First-principles data

ordered Hf0.75Zr0.25O2 (P1) was studied in AM05 (remark: doubtful: it includes the strain energy of another functional's geometry), where its formation energy equals -3.46 eV per atom. C7 Si5 (Cm) was studied in AM05, where its formation energy equals 0.39 eV per atom. Cr1 Li2 O3 (C2/c) was studied in PBE+U, where its formation energy equals -2.26 eV per atom. Ge3 N4 (I-43d) was studied in vdW-DF-cx (remark: doubtful: it includes the strain energy of another functional's geometry), where its formation energy equals -0.18 eV per atom. Experimentally, Ge3 N4 (phase not stated) has a formation enthalpy of -15.1 kcal/mol (298 K). Within PW91, Co1 Fe1 Ni1 Pt1 (Pmmm) is found to have a formation energy of -0.16 eV per atom. Within DFT (LDA), ordered InP0.4As0.6 (R3m) is found to have a formation energy of -0.20 eV per atom. Within PET-OMAD-S (machine-learned potential), Be5 Sc1 (P6/mmm) is found to have a formation energy of -0.20 eV per atom. Within PET-OMat-S (machine-learned potential), Mo2 Si4 W1 Zr1 (Pmm2) is found to have a formation energy of -0.24 eV per atom.